Hf2ScCsO6 [Amm2, no. 38] / r2SCAN (remark: doubtful) / conduction-band effective mass 1.73 m₀
ordered WS1.25Se0.75 [Cm, no. 8], +3% equibiaxial strain in (100) / PBE+D3(BJ) / length of lattice vector a 25.17 Å / lattice parameter b 3.296 Å / unit-cell parameter c 5.706 Å / calculated density 8.156 g/cc / mean nearest-neighbour distance 2.459 Å / minimum first-shell coordination distance d_min of W 2.425 Å
ordered MoSe0.75Te1.25 [Pm, no. 6], +2% equibiaxial strain in (001) / PBE / N(E) within ~0.4 eV of E_F 0.367 states/eV per atom
BAlAsBi [P3m1, no. 156] / PBEsol / lowest zone-center optical phonon frequency (negative if imaginary) 50.67 1/cm